{"compound": "NaAgIn₂S₄", "space_group": "Imma", "method": "r2SCAN", "average volume per atom [Å^3/atom]": 20.3}
{"compound": "Cd₂Hf(CN₂)N₂", "space_group": "P-3m1", "method": "r2SCAN", "average volume per atom [Å^3/atom]": 13.9}
{"compound": "Li7Cu3AlGe4", "space_group": "P-43m", "method": "r²SCAN+rVV10", "average volume per atom [Å^3/atom]": 13.8}
{"compound": "Ca₂Cu₃Zn₁₄", "space_group": "R-3m", "method": "r2SCAN", "average volume per atom [Å^3/atom]": 15.2}